Task: estimate the transition-state theory on rev-vdW-DF2//r2SCAN+rVV10 result for the reaction N-H* + MoCl5 → N-MoCl4* + HCl at a full inhibitor layer of butyltrihydroxysilane (bound by Si(nBu)(OH)3 + NH2* → SiC4H11O3* + NH3; 3.4 per nm²) on NH2/NH-terminated amorphous Si3N4 (4.3 NH2/nm², 4.3 NH/nm²) (supercell area 1.16 nm², p_gas = 10 Pa) (remark: not checked against measurements; a higher saddle may lie on the way; from a constrained structure, not a true saddle; its edge-sharing tetrahedra may be unusually reactive; its electronic state is in doubt; one patch of a glass that a learned potential made; the separated products may be too high; the slab has a lower form; with estimated vibrations).
Answer: log₁₀ of the net reaction rate per surface site (s⁻¹) at 250 °C, side reactions ignored -26.8, log₁₀ of the net reaction rate per surface site (s⁻¹) at 400 °C, side reactions ignored -21.3 and log₁₀ of the net reaction rate per surface site (s⁻¹) at 550 °C, side reactions ignored -17.8

Q: What does transition-state theory on optB88-vdW//r2SCAN+rVV10 give for the reaction Hf(NMe2)4 → Hf(NMe2)3* + NMe2* (Hf(NMe2)4 = tetrakis(dimethylamido)hafnium) at a full inhibitor layer of hexanethiol (bound by HexSH → C6H13S* + ½ H2; 6.1 per nm²) on clean (110) surface of tungsten (supercell area 1.48 nm², p_gas = 10 Pa) (remark: not checked against measurements; from a constrained structure, not a true saddle; the inhibitors move aside, over an unknown barrier; with estimated vibrations)?
A: The decadic logarithm of the rate coefficient in s⁻¹ for reaction out of the adsorbed state at 250 °C is -119.4.

Task: estimate the r2SCAN+rVV10 result for the reaction O-H* + MoCl5 → O-MoCl4* + HCl at a full inhibitor layer of pinacolborane (bound by HBpin + H* → BC6H12O2* + H2; 2.7 per nm²), less one molecule per cell, on OH-terminated amorphous Al2O3 (7.2 OH nm⁻²) (1.11 nm² surface unit cell) (remark: one patch of a glass that a learned potential made; the slab has a lower form).
Answer: q_Bader of the reacting O atom at the transition state -1.22 e, q_Bader of the reacting H atom at the transition state 0.57 e, q_Bader of the reacting Mo atom at the transition state 2.19 e and q_Bader of the reacting Cl atom at the transition state -0.62 e

Q: What does transition-state theory on rev-vdW-DF2//r2SCAN+rVV10 give for the reaction O-H* + MoF6 → O-MoF5* + HF on GaN(0001) with a mixed 3:1 OH:H2O termination, one group on every top Ga atom (supercell area 1.05 nm², p_gas = 10 Pa) (remark: not checked against measurements; the polar slab has an unscreened field; the slab has a lower form)?
A: The E_a,des of the gaseous product at 250 °C (Arrhenius) is 0.86 eV and the log10(k_des/s⁻¹) of the gaseous product at 250 °C is 8.8.

Task: estimate the transition-state theory on r2SCAN+rVV10 result for the reaction [C4H9S]* + Ru(tmm)(CO)3 → [C4H9S]Ru(tmm)(CO)2* + CO (Ru(tmm)(CO)3 = tricarbonyl(trimethylenemethane)ruthenium) at a full inhibitor layer of butanethiol (bound by BuSH + OH* → C4H9S* + H2O; 5.8 per nm²), less one molecule per cell, on hydroxylated hexagonal La2O3(0001), with 10.0 OH per nm² (1.20 nm² cell, gas at 10 Pa) (remark: not checked against measurements; a higher saddle may lie on the way; a spectator ligand has slipped on or left its metal; an unconfirmed saddle; other bonds change too; the slab has a lower form; the surface has many forms, and lower ones may exist; with estimated vibrations).
Answer: activation energy for reaction out of the adsorbed state from the Arrhenius equation at 250 °C 3.26 eV, lg(A/s⁻¹) for the forward reaction of the adsorbed reactant, T = 250 °C 12.3, decadic logarithm of the rate coefficient in s⁻¹ for reaction out of the adsorbed state at 250 °C -19.1, log10(k_−1/s⁻¹) for the reverse step at 250 °C 5.1 and log10 of the reactive sticking coefficient at 250 °C -31.7

Q: What does transition-state theory on rev-vdW-DF2//r2SCAN+rVV10 give for bis(ethylcyclopentadienyl)ruthenium adsorbed on a full inhibitor layer of (dimethylamino)trimethylsilane (bound by SiMe3(NMe2) → SiC5H14N* + ½ H2; 2.0 per nm²), less one molecule per cell, on bare Cu(100) (1.01 nm² cell, gas at 10 Pa) (remark: not checked against measurements; crowded by its periodic images; with estimated vibrations)?
A: The log10(θ) at adsorption-desorption equilibrium for the intact molecule, 250 °C, reactions ignored is -6.8.

Q: What does transition-state theory on r2SCAN+rVV10 give for the reaction O-[C3H9Si]* + HfCl4 → O-HfCl3* + [C3H9Si]Cl at a full inhibitor layer of (dimethylamino)trimethylsilane (bound by SiMe3(NMe2) + H* → SiC3H9* + C2H7N; 2.3 per nm²) on hydroxylated rutile-type SnO2(110) with 4.7 μ1-OH and 4.7 μ2-OH per nm² (supercell area 1.29 nm², p_gas = 10 Pa) (remark: not checked against measurements; from a constrained structure, not a true saddle; sensitive to the slab's thickness; the top may be a constrained point on the way into the layer; with estimated vibrations)?
A: The activation energy for reaction out of the adsorbed state from the Arrhenius equation at 250 °C is 1.16 eV, the lg(A/s⁻¹) for the forward reaction of the adsorbed reactant, T = 250 °C is 11.6, the decadic logarithm of the rate coefficient in s⁻¹ for reaction out of the adsorbed state at 250 °C is 0.4, the log10(k_−1/s⁻¹) for the reverse step at 250 °C is 1.4 and the log10 of the reactive sticking coefficient at 250 °C is -14.1.

Q: What does transition-state theory on r2SCAN+rVV10 give for the reaction O-H* + Ru(acac)2(CO)2 → O-Ru(acac)(CO)2* + Hacac (Ru(acac)2(CO)2 = bis(acetylacetonato)dicarbonylruthenium) at a full inhibitor layer of bis(dimethylamino)dimethylsilane (bound by SiMe2(NMe2)2 + H* → SiC4H12N* + C2H7N; 2.1 per nm²) on amorphous SiO2 with 4.1 OH per nm² (1.45 nm² cell, gas at 10 Pa) (remark: not checked against measurements; from a constrained structure, not a true saddle; one patch of a glass that a learned potential made; the slab has a lower form; the top may be a constrained point on the way into the layer; with estimated vibrations)?
A: The log₁₀ of the net reaction rate per surface site (s⁻¹) at 150 °C, side reactions ignored is -18.6, the log₁₀ of the net reaction rate per surface site (s⁻¹) at 250 °C, side reactions ignored is -15.8 and the log₁₀ of the net reaction rate per surface site (s⁻¹) at 350 °C, side reactions ignored is -13.9.

Q: What does transition-state theory on optB88-vdW//r2SCAN+rVV10 give for H2 adsorbed on hydroxylated monoclinic ZrO2(-111) (4.5 bridging OH per nm²) bearing the product of O-H* + MoOF4 → O-MoOF3* + HF (supercell area 1.33 nm², p_gas = 10 Pa) (remark: not checked against measurements; includes a rearrangement of the surface)?
A: The log10(θ) at adsorption-desorption equilibrium for the intact molecule, 250 °C, reactions ignored is -9.2.

Task: estimate the transition-state theory on r2SCAN+rVV10 result for the reaction Ni(dmap)2 → C10H23N2NiO2* + H* (by C-H scission; Ni(dmap)2 = bis(1-dimethylamino-2-propoxo)nickel) on clean (0001) surface of ruthenium (supercell area 1.57 nm², p_gas = 10 Pa) (remark: this method missed its lab check on sticking probabilities; the adsorbed molecule has a nearly broken bond; with estimated vibrations).
Answer: log₁₀ of the net reaction rate per surface site (s⁻¹) at 150 °C, side reactions ignored 4.2, log₁₀ of the net reaction rate per surface site (s⁻¹) at 250 °C, side reactions ignored 4.2, log₁₀ of the net reaction rate per surface site (s⁻¹) at 350 °C, side reactions ignored 4.1 and log₁₀ of the net reaction rate per surface site (s⁻¹) at 450 °C, side reactions ignored 4.1

Q: What does optB88-vdW//r2SCAN+rVV10 give for the reaction N-H* + Ru(PhEt)(Et-chd) → N-Ru(Et-chd)(PhEt·H)* (Ru(PhEt)(Et-chd) = (1-ethyl-1,4-cyclohexadiene)(ethylbenzene)ruthenium) on amorphous Si2N2O substrate exposing 1.7 NH2, 3.4 OH and 3.4 NH sites per square nanometer (1.18 nm² surface unit cell) (remark: not checked against measurements; its edge-sharing tetrahedra may be unusually reactive; one patch of a glass that a learned potential made; the slab has a lower form)?
A: The ΔE, separated reactants → adsorbed products is 0.05 eV.

Task: estimate the rev-vdW-DF2//r2SCAN+rVV10 result for the reaction HfCl4 → HfCl3* + Cl* at a full inhibitor layer of ethanol (bound by EtOH → C2H5O* + ½ H2; 7.8 per nm²) on bare cubic TaN(100), distorted (1.54 nm² surface unit cell) (remark: not checked against measurements; from a constrained structure, not a true saddle; its electronic state is in doubt; the ideal slab's distortion is peculiar to this cell).
Answer: transition-state energy relative to the separated reactants 3.41 eV and activation barrier from the adsorbed state 3.72 eV

Q: What does transition-state theory on ωB97M-V//r2SCAN+rVV10 (no better than guessing on published processes) give for the initial uptake of tetrakis(ethylmethylamido)hafnium with no inhibitor on Si(100)-(2×1) with one OH and one H on each dimer, all OH on the same side of the row, versus amorphous SiO2 with 4.1 OH per nm² (precursor pressure at the surface 10 Pa) (remark: r2SCAN+rVV10 missed its lab check on sticking probabilities; first steps on ideal surfaces, not a film's selectivity; one patch of a glass that a learned potential made; the slab has a lower form; this approach missed its lab check on selectivity; uptake on SiO2 may be too high; uptake on hydroxylated Si may be too high)?
A: The lg of the hydroxylated Si/SiO2 uptake rate ratio at 150 °C is 0.0, the lg of the hydroxylated Si/SiO2 uptake rate ratio at 250 °C is 0.0 and the lg of the hydroxylated Si/SiO2 uptake rate ratio at 350 °C is 0.0.

Q: What does HSE06-D3(BJ)//r2SCAN+rVV10 give for the reaction Ru(cymene)* + H2 → RuH(cymene)* + H* (with that H on an atom that held the fragment) on amorphous MoO3 with 4.1 OH per nm² (a model of molybdenum's native oxide), carrying the product of Ru(cymene)(chd) → Ru(cymene)* + chd (1.46 nm² surface unit cell) (remark: not checked against measurements; one patch of a glass that a learned potential made; the precursor's own reaction is doubtful)?
A: The ΔE, separated reactants → adsorbed products is -0.91 eV.

Q: What does transition-state theory on rev-vdW-DF2//r2SCAN+rVV10 give for the reaction [C4H9S]* + MoCl5 → Cl* + [C4H9S]MoCl4 at a full inhibitor layer of butanethiol (bound by BuSH + OH* → C4H9S* + H2O; 3.8 per nm²) on disordered RuO2 layer on Ru(0001), with 3.8 OH per nm² (a model of ruthenium's native oxide) (supercell area 1.57 nm², p_gas = 10 Pa) (remark: not checked against measurements; its electronic state is in doubt; one patch of a glass that a learned potential made; with estimated vibrations)?
A: The E_a,des of the gaseous product at 400 °C (Arrhenius) is 1.38 eV and the log10(k_des/s⁻¹) of the gaseous product at 400 °C is 10.5.

Task: estimate the transition-state theory on rev-vdW-DF2//r2SCAN+rVV10 result for the reaction MoOCl3* + H2 → MoHOCl2* + HCl on O-MoOCl3*-bearing amorphous TiO2 surface with 4.1 OH per nm², made by O-H* + MoOCl4 → O-MoOCl3* + HCl (supercell area 1.46 nm², p_gas = 10 Pa) (remark: not checked against measurements; an unconfirmed saddle; one patch of a glass that a learned potential made; with estimated vibrations).
Answer: log₁₀ of the net reaction rate per surface site (s⁻¹) at 150 °C, side reactions ignored -5.9, log₁₀ of the net reaction rate per surface site (s⁻¹) at 250 °C, side reactions ignored -3.8, log₁₀ of the net reaction rate per surface site (s⁻¹) at 350 °C, side reactions ignored -2.4 and log₁₀ of the net reaction rate per surface site (s⁻¹) at 450 °C, side reactions ignored -1.4

Q: What does optB88-vdW//r2SCAN+rVV10 give for MoCl5 adsorbed on a full inhibitor layer of aniline (bound by aniline → C6H6N* + ½ H2; 3.0 per nm²), less one molecule per cell, on bare Rh(111) (0.99 nm² cell) (remark: not checked against measurements; its electronic state is in doubt; r2SCAN+rVV10's magnetism here may be an artefact)?
A: The molecular adsorption energy (negative if bound) is -2.66 eV.

Q: What does transition-state theory on optB88-vdW//r2SCAN+rVV10 give for the reaction Si-H* + MoOCl4 → Si-Cl* + MoHOCl3 on Si0.5Ge0.5(100)-(2×1) with the dangling bond of each dimer atom saturated by one H (supercell area 1.22 nm², p_gas = 10 Pa) (remark: r2SCAN+rVV10 missed its lab check on sticking probabilities; a higher saddle may lie on the way; a lower path may exist; an electron probably moves on adsorption; one random arrangement of the alloy)?
A: The log₁₀ of the net reaction rate per surface site (s⁻¹) at 150 °C, side reactions ignored is -0.4, the log₁₀ of the net reaction rate per surface site (s⁻¹) at 250 °C, side reactions ignored is -0.5, the log₁₀ of the net reaction rate per surface site (s⁻¹) at 350 °C, side reactions ignored is -0.5 and the log₁₀ of the net reaction rate per surface site (s⁻¹) at 450 °C, side reactions ignored is -0.5.

Q: What does transition-state theory on rev-vdW-DF2//r2SCAN+rVV10 give for the reaction O-H* + MoCl5 → O-MoCl4* + HCl at a full inhibitor layer of ethanol (bound by EtOH + OH* → C2H5O* + H2O; 4.7 per nm²), less one molecule per cell, on OH-terminated amorphous Ta2O5 (4.7 OH nm⁻²) (supercell area 1.27 nm², p_gas = 10 Pa) (remark: not checked against measurements; a surface atom is drawn up, over an unknown barrier; from a constrained structure, not a true saddle; one patch of a glass that a learned potential made; the inhibitors move aside, over an unknown barrier; the slab has a lower form; the top may be a constrained point on the way into the layer; with estimated vibrations)?
A: The log₁₀ of the net reaction rate per surface site (s⁻¹) at 250 °C, side reactions ignored is 0.3, the log₁₀ of the net reaction rate per surface site (s⁻¹) at 400 °C, side reactions ignored is 0.4 and the log₁₀ of the net reaction rate per surface site (s⁻¹) at 550 °C, side reactions ignored is 0.5.

Q: What does r2SCAN+rVV10 give for the reaction O-[C3H9Si]* + GaMe3 → O-GaMe2* + [C3H9Si]Me (GaMe3 = trimethylgallium) at a full inhibitor layer of (dimethylamino)trimethylsilane (bound by SiMe3(NMe2) + H* → SiC3H9* + C2H7N; 2.5 per nm²), less one molecule per cell, on OH-terminated amorphous HfO2 (6.7 OH nm⁻²) (1.19 nm² surface unit cell) (remark: one patch of a glass that a learned potential made)?
A: The reacting Si-C distance at the transition state is 2.21 Å, the reacting Ga-O distance at the transition state is 1.94 Å, the reacting Si-O distance at the transition state is 1.94 Å and the reacting Ga-C distance at the transition state is 2.17 Å.

Q: What does rev-vdW-DF2//r2SCAN+rVV10 give for the reaction BuSH → SBu* + H* (by S-H scission; BuSH = butanethiol) on bare NiAl(110) (0.92 nm² cell) (remark: not checked against measurements)?
A: The ΔE_r for forming the adsorbed products from the non-interacting reactants, with the surface annealed is -1.62 eV.

Q: What does transition-state theory on optB88-vdW//r2SCAN+rVV10 give for the reaction Y(MeCp)3 → C18H20Y* + H* (by C-H scission, on the surface's metal atoms; Y(MeCp)3 = tris(methylcyclopentadienyl)yttrium) at a full inhibitor layer of aniline (bound by aniline → C6H6N* + ½ H2; 4.5 per nm²), less one molecule per cell, on clean TiN(100) surface (supercell area 1.78 nm², p_gas = 10 Pa) (remark: not checked against measurements; a higher saddle may lie on the way; no saddle was found; the products lie above the transition state; with estimated vibrations)?
A: The log10 of the reactive sticking coefficient at 250 °C is -11.5.

Q: What does rev-vdW-DF2//r2SCAN+rVV10 give for the reaction MoCl5 → MoCl4* + Cl* at a full inhibitor layer of butanal (bound by butanal → C4H7O* + ½ H2; 6.1 per nm²) on clean (0001) surface of cobalt (1.47 nm² surface unit cell) (remark: not checked against measurements; an unconfirmed saddle; the inhibitors move aside, over an unknown barrier)?
A: The transition-state energy relative to the separated reactants is 1.46 eV.

Q: What does ωB97M-V//r2SCAN+rVV10 give for the reaction C4H10O3P* + H2 → BuPO3H2 + H* at a full inhibitor layer of butylphosphonic acid (bound by BuPO3H2 + OH* → PC4H10O3* + H2O; 1.4 per nm²) on amorphous WO3 with an OH density of 4.1 nm⁻², as a model of native W oxide (1.46 nm² surface unit cell) (remark: r2SCAN+rVV10 missed its lab check on layers' densities and losses; one patch of a glass that a learned potential made)?
A: The ΔE, separated reactants → adsorbed products is 1.05 eV.

Q: What does transition-state theory on r2SCAN+rVV10 give for H2 adsorbed on a full inhibitor layer of ethanol (bound by EtOH → C2H5O* + H*; 5.1 per nm²) on bare TiSi2(001) in the C54 phase (supercell area 1.57 nm², p_gas = 10 Pa) (remark: this method missed its lab check on layers' densities and losses; the reference surface relaxed to a lower form; the slab has a lower form)?
A: The log10(θ) at adsorption-desorption equilibrium for the intact molecule, 250 °C, reactions ignored is -6.3.

Task: estimate the transition-state theory on rev-vdW-DF2//r2SCAN+rVV10 result for H2 adsorbed on a full inhibitor layer of trimethoxy(phenyl)silane (bound by SiPh(OMe)3 → SiC9H13O3* + ½ H2; 1.3 per nm²) on bare Mo(110) (1.54 nm² cell, gas at 10 Pa) (remark: r2SCAN+rVV10 missed its lab check on layers' densities and losses).
Answer: log10(θ) at adsorption-desorption equilibrium for the intact molecule, 250 °C, reactions ignored -7.3

Task: estimate the transition-state theory on HSE06-D3(BJ)//r2SCAN+rVV10 result for tricarbonyl(trimethylenemethane)ruthenium adsorbed on a full inhibitor layer of butylphosphonic acid (bound by BuPO3H2 → PC4H10O3* + H*; 2.8 per nm²) on (0001) surface of wurtzite CoO bearing 5.7 bridging OH groups per square nanometre, representing cobalt native oxide (supercell area 1.40 nm², p_gas = 10 Pa) (remark: not checked against measurements; with estimated vibrations).
Answer: log10(θ) at adsorption-desorption equilibrium for the intact molecule, 250 °C, reactions ignored -8.5